First-principles data

According to PET-OMAD-S+D3(BJ) (machine-learned potential), WMoS₄ [P-6m2] (-3% [11-20] uniaxial strain, lateral dimensions fixed) has a wavenumber of the lowest-lying optical phonon at the Brillouin zone centre (negative if imaginary) of 35.61 1/cm.